First-principles data

We ran r2SCAN with HSE06 band edges on H_i in BaCaO2 (#62) (Δμ at the growth limit of lowest defect ΔH_f) (remark: further charges may be stable) and found that its midgap formation energy is 0.79 eV.
We ran r2SCAN with HSE06 band edges on Co_Hf in Hf3ZrO8 (#121) (4d (0, 0.5, 0.25), growth limit minimizing the defect's ΔH_f) (remark: further charges may be stable) and found that its midgap formation energy is 0.14 eV.
We ran r2SCAN with HSE06 band edges on La_Ba in Ba4Sn3O10 (#139) (4e site at (0, 0, 0.3), most favorable growth conditions for the defect) (remark: further charges may be stable) and found that its midgap formation energy is -1.04 eV.
When O_N in LaCuHf2N4 (#63) (4c site at fractional coordinates (0, 0.44, 0.25), chemical potentials from the compound's predicted decomposition products) is calculated with r2SCAN with HSE06 band edges (remark: further charges may be stable), the midgap formation energy is 0.88 eV.
We ran r2SCAN with HSE06 band edges on Nb_W in WO3 (#113) (Δμ at the growth limit of lowest defect ΔH_f) (remark: The perfect crystal gains by a distortion that a defect or a carrier set off in another calculation, so it is probably unstable at 0 K, and these numbers are for the undistorted form) and found that its midgap formation energy is 1.20 eV.
We ran r2SCAN+rVV10 with HSE06 band edges on V_H in C6H5Cu2N5 (#14) (position 4e, fractional coordinates 0.15, 0.18, 0.44, with the crystal's decomposition phases as atomic reservoirs) and found that its midgap formation energy is 1.51 eV.
When Cl_O in orthorhombic BaGeO3 (4a site at x = 0.24, y = 0.62, z = 0.68, growth conditions giving the lowest defect formation energy) is calculated with r2SCAN with HSE06 band edges, the midgap formation energy is 1.07 eV.
When S_N in SrTiN2 (#129) (Wyckoff 2c, x = 0.25, y = 0.25, z = 0.68, in the chemical potential limit that most favors the defect) is calculated with r2SCAN with HSE06 band edges (remark: further charges may be stable), the midgap formation energy is 1.14 eV.
We ran r2SCAN with HSE06 band edges on Bi_Mg in Bi2MgO4 (#12) (Δμ at the growth limit of lowest defect ΔH_f) (remark: further charges may be stable) and found that its midgap formation energy is 0.37 eV.
When interstitial Lu in SrLu2O4 (Pnma) (in the growth that favours it most) is calculated with r2SCAN with HSE06 band edges, the midgap formation energy is 2.30 eV.
When Mn_Dy in RbDyO2 (#166) (Δμ at the growth limit of lowest defect ΔH_f) is calculated with r2SCAN with HSE06 band edges, the midgap formation energy is 1.42 eV.
When Cl_O in Ba3Sb2O (#55) (Δμ at the growth limit of lowest defect ΔH_f) is calculated with r2SCAN+rVV10 with HSE06 band edges (remark: further charges may be stable), the midgap formation energy is 0.12 eV.
When V on Hf's site in HfSnSi2O7 (C2) (in the growth that favours it most) is calculated with r2SCAN with HSE06 band edges, the midgap formation energy is -0.23 eV.
When Ti on Nb's site in Bi7Nb3O18 (P1) (site 1a at 0.43 0.96 0.41, in the growth that favours it most) is calculated with r2SCAN with HSE06 band edges, the midgap formation energy is 0.13 eV.
When N_O in Ba2GeO4 (#14) (4e site at (0.23, 0.18, 0.93), most favorable growth conditions for the defect) is calculated with r2SCAN with HSE06 band edges, the midgap formation energy is 1.92 eV.
We ran r2SCAN with HSE06 band edges on Mg on Ga's site in Ga(IO3)3 (P63) (in equilibrium with the phases into which the crystal would decompose) and found that its midgap formation energy is 0.34 eV.